DFT results

HSE06 run on CuAu-I ordered InGaAs2 (space group P-4m2), Cr on Ga's site, an ordered alloy, in its lowest form at each charge (remark: not checked against measurements) finished: defect level E(0/-1) − E_v, hydrostatic strain with ΔV/V₀ = -1.5% = 0.381 eV, defect level E(0/-1) − E_v, hydrostatic strain with ΔV/V₀ = +1.5% = 0.352 eV, ε(0/-1) − E_VBM at -2% biaxial (001) strain = 0.371 eV, ε(0/-1) − E_VBM at +2% biaxial (001) strain = 0.320 eV, thermodynamic transition level (0/-1) relative to the valence band maximum, uniaxial stress along [100] (tetragonal axes) giving -1% strain, energetically preferred orientation = 0.362 eV, thermodynamic transition level (0/-1) relative to the valence band maximum, uniaxial stress along [100] (tetragonal axes) giving +1% strain, energetically preferred orientation = 0.359 eV